{"compound": "rhombohedral In2B3AsBi4", "space_group": "R3m", "method": "DFT (r2SCAN)", "enthalpy of formation [eV per atom]": 0.5}
{"compound": "orthorhombic RhNiLa2Ge6", "space_group": "Amm2", "method": "DFT (r2SCAN)", "enthalpy of formation [eV per atom]": -0.7}
{"compound": "orthorhombic Zn2CdBeSe4", "space_group": "Pmm2", "method": "PET-OMat-S (machine-learned potential)", "enthalpy of formation [eV per atom]": -0.7}
{"compound": "cubic IrHfLiGe", "space_group": "F-43m", "method": "DFT (PBEsol)", "enthalpy of formation [eV per atom]": -0.8}
{"compound": "trigonal AlMo2ZrN4", "space_group": "P3m1", "method": "hybrid DFT (HSE06)", "remark": "doubtful: it includes the strain energy of another functional's geometry", "enthalpy of formation [eV per atom]": -0.6}
{"compound": "monoclinic HgCd2ZnS3Se", "space_group": "Pm", "method": "r2SCAN+D4", "enthalpy of formation [eV per atom]": -0.7}
{"compound": "orthorhombic GaZn2InSr", "space_group": "Imm2", "method": "DFT (PBEsol)", "enthalpy of formation [eV per atom]": -0.3}
{"compound": "monoclinic WZrS4", "space_group": "Cm", "method": "r2SCAN+D3(BJ)-ATM", "enthalpy of formation [eV per atom]": -1.2}
{"compound": "monoclinic MgAg2SiO4", "space_group": "C2/m", "method": "DFT (PBEsol)", "enthalpy of formation [eV per atom]": -1.8}
{"compound": "cubic RhAsS", "space_group": "P213", "method": "PET-MAD-S 1.6 (machine-learned potential)", "enthalpy of formation [eV per atom]": -0.7}
{"compound": "tetragonal Ni2PdHfGe2", "space_group": "P4mm", "method": "WC", "remark": "doubtful: it includes the strain energy of another functional's geometry", "enthalpy of formation [eV per atom]": -0.5}
{"compound": "monoclinic MgSr2BaTe4", "space_group": "P2/m", "method": "DFT (r2SCAN)", "enthalpy of formation [eV per atom]": -1.7}
{"compound": "cubic W3Nb", "space_group": "Pm-3n", "method": "MACE-MPA-0 (machine-learned potential)", "enthalpy of formation [eV per atom]": 0.2}
{"compound": "trigonal Zn2MgSe2Te", "space_group": "P3m1", "method": "PET-OMAD-S (machine-learned potential)", "enthalpy of formation [eV per atom]": -0.7}
{"compound": "trigonal Mo2PtS3Se3", "space_group": "P3m1", "method": "rVV10", "enthalpy of formation [eV per atom]": -0.4}
{"compound": "CuBi2ReO6", "space_group": "C2/m", "method": "hybrid DFT (HSE06)", "enthalpy of formation [eV per atom]": -1.1}
{"compound": "rhombohedral Ga4TeSeS2", "space_group": "R3m", "method": "rVV10", "enthalpy of formation [eV per atom]": -0.5}
{"compound": "monoclinic BiLaNa2S4", "space_group": "P2/m", "method": "DFT (r2SCAN)", "enthalpy of formation [eV per atom]": -1.5}
{"compound": "monoclinic SnZnNa2SeS3", "space_group": "Cm", "method": "DFT (PBEsol)", "enthalpy of formation [eV per atom]": -0.8}
{"compound": "tetragonal Ru3GeSi2", "space_group": "P4/mmm", "method": "hybrid DFT (HSE06)", "remark": "doubtful: it includes the strain energy of another functional's geometry", "enthalpy of formation [eV per atom]": -0.7}
{"compound": "K2BaSnI6", "space_group": "R3", "method": "r2SCAN+D3(BJ)+SOC", "remark": "doubtful: it includes the strain energy of another functional's geometry", "enthalpy of formation [eV per atom]": -1.6}
{"compound": "tetragonal GaMoTa2", "space_group": "P4/mmm", "method": "r2SCAN+SOC", "enthalpy of formation [eV per atom]": -0.2}
{"compound": "tetragonal Al2Ta3", "space_group": "P4/mbm", "method": "MS0", "remark": "doubtful: it includes the strain energy of another functional's geometry", "enthalpy of formation [eV per atom]": -0.2}
{"compound": "Mg3Ga2O6", "space_group": "R3m", "method": "DFT (PBEsol)", "enthalpy of formation [eV per atom]": -2.3}